With HSE12s, we obtain for SrCaZn4Bi4 (C2/m) an average DOS within approximately ±0.4 eV of the Fermi level of 0.049 states/eV per atom and an enthalpy of mixing ΔH_mix from the P-3m1 end members CaZn2Bi2 and SrZn2Bi2 of 2.682 meV atom⁻¹. With DFT-LDA, we obtain for Ta3NbAu6 (Amm2, No. 38) an average DOS within approximately ±0.4 eV of the Fermi level of 0.687 states/eV per atom. Calculations on In6N3PAs2 (P31m, No. 157) with DFT (PBEsol) yield an average DOS within approximately ±0.4 eV of the Fermi level of 0.155 states/eV per atom. Calculations on Ti3Mo3C4N2 (P4mm, No. 99) with HSE06 hybrid DFT yield an average DOS within approximately ±0.4 eV of the Fermi level of 0.353 states/eV per atom. With MS0, we obtain for MgZn3Zr4Rh4 (I4mm, No. 107) (-1.6% [001] uniaxial strain) an average DOS within approximately ±0.4 eV of the Fermi level of 0.628 states/eV per atom. Calculations on ZrScRh10 (C2/m, No. 12) (-2.25% [100] uniaxial strain) with HSE06 hybrid DFT yield an average DOS within approximately ±0.4 eV of the Fermi level of 0.749 states/eV per atom, an E_strain of 5.145 meV atom⁻¹ and an axial stress under uniaxial loading (tensile positive) of -4.915 GPa. With r2SCAN meta-GGA, we obtain for Zr3NbPd4Ga4 (Cm, No. 8) an average DOS within approximately ±0.4 eV of the Fermi level of 0.634 states/eV per atom, an ω_max(Γ) of the simulation cell of 238.4 1/cm and an enthalpy of mixing ΔH_mix from the I4mm end members NbPdGa and ZrPdGa of 11.28 meV atom⁻¹. Calculations on YLuZnIn (I4/mmm, No. 139) with HSE06 hybrid DFT yield an average DOS within approximately ±0.4 eV of the Fermi level of 0.476 states/eV per atom, a Voigt–Reuss–Hill shear modulus of 38.93 GPa, a Young's modulus (Voigt–Reuss–Hill average) of 96.99 GPa, an ω_max(Γ) of the simulation cell of 173.6 1/cm, an enthalpy of mixing ΔH_mix from the P4/mmm end members Y2ZnIn and Lu2ZnIn of -1.437 meV atom⁻¹ and a Poisson's ratio (Hill) of 0.246. With SCAN, we obtain for D1a WNi4 an average DOS within approximately ±0.4 eV of the Fermi level of 0.964 states/eV per atom. Calculations on Ti2TaNbCu8 (C2/m) (+1% biaxial strain in the (010) plane) with HSE06 hybrid DFT yield an average DOS within approximately ±0.4 eV of the Fermi level of 0.329 states/eV per atom, an E_strain of 2.745 meV atom⁻¹ and an avg. in-plane stress (+ = tension) of 3.224 GPa. With DFT-LDA, we obtain for PtAuAl4 (P4/mmm) (remark: doubtful) an average DOS within approximately ±0.4 eV of the Fermi level of 0.384 states/eV per atom. With r2SCAN meta-GGA, we obtain for CaPd2Zn2 (Fmmm, No. 69) an average DOS within approximately ±0.4 eV of the Fermi level of 0.330 states/eV per atom.